With r2SCAN, we obtain for tetragonal Ti$_{4}$Nb$_{5}$Re (P4/m) a density of 8.15 g/cm³, an energy above competing phases of 45 meV/atom, a cohesive energy of 5.87 eV/atom and a states at Fermi level of 1.19 per eV per atom.
With the Bethe-Salpeter equation (on r2SCAN's bands), we obtain for Zn5(NO3)2(OH)8·2H2O (C2/m) a binding energy of the lowest singlet exciton by the Bethe-Salpeter equation of 3.186 eV, a separation of the lowest singlet from the first that isn't dark of 2396 meV and a height of the lowest singlet exciton above the lowest triplet of 394.0 meV.
With HSE06, on the structure from r2SCAN+rVV10, of the electrons alone, at long wavelengths, we obtain for monoclinic Li$_{3}$Ti$_{4}$Pd$_{2}$Pt$_{2}$In$_{3}$Sn (Cm) a birefringence in HSE06 of 0.012 and a refractive index in HSE06 of 4.479.
Calculations on rhombohedral Ag$_{2}$Au$_{3}$In (R32) with r2SCAN yield a root-mean-square Fermi velocity of 11.54 10⁵ m/s, a plasma frequency along a of 7.06 eV, a plasma frequency along b of 7.06 eV and a plasma frequency along c of 8.17 eV.
With Meep, on r2SCAN, we obtain for hexagonal NbGe$_{2}$ (P6$_{2}$22) a wire-grid extinction ratio at 365 nm of 41.1 dB and a wire-grid transmittance at 365 nm of 63 %.
With r2SCAN, we obtain for GaSiAsSe (R3m) a formation energy of -0.39 eV/atom.
Calculations on gamma-LiFeO$_{2}$ (I4$_{1}$/amd) (temperature: 300) with Boltzmann equation in r2SCAN+U yield a mean width of the phonons, as a share of their frequency, in r2SCAN+U at 300 K of 8.1 %.
Calculations on orthorhombic Zr$_{3}$BeB$_{5}$ (Amm2) with r2SCAN yield a density of 5.79 g/cm³, an energy above competing phases of 14 meV/atom, a cohesive energy of 6.69 eV/atom and a states at Fermi level of 0.19 per eV per atom.
With r2SCAN+rVV10, we obtain for monoclinic Sr2ErNbO6 (#12) (NM calculation) a bulk modulus of 157 GPa.
Calculations on rhombohedral LuScSbAs (R3m) with r2SCAN+rVV10 yield a bulk modulus of 80 GPa.
With r2SCAN+rVV10, we obtain for MgSb2 (P21/c) a bulk modulus of 33 GPa.
Calculations on Rb2Te2 (Pbam) with HSE06 yield a theoretical least direct gap of 1.09 eV and a theoretical band gap with spin-orbit coupling of 0.96 eV.
With r2SCAN0, of the electrons alone, at long wavelengths, we obtain for rhombohedral CsPr$_{2}$LuRe$_{2}$O$_{12}$ (R$\bar{3}$) a birefringence of 0.190 and a refractive index of 1.711.
Calculations on monoclinic RhSbAs (P2$_{1}$/c) with r2SCAN+rVV10 yield a density of 8.50 g/cm³, an energy above competing phases of -25 meV/atom and a cohesive energy of 4.46 eV/atom. Experiment gives it a density of 8.55 g/cm³ (arsenopyrite, 298 K).
With r2SCAN, we obtain for the (001) surface of Ti3TcO (P4/mmm) a surface energy of 1.59 J/m2.
Calculations on KCu3Se2 (P-3m1) with HSE06 yield a theoretical least direct gap of 2.45 eV.